First-principles data

[ωB97X-D3(BJ)] gaseous HfH3⁺, singlet, cation of: hafnium trihydride: zero-point energy = 0.459 eV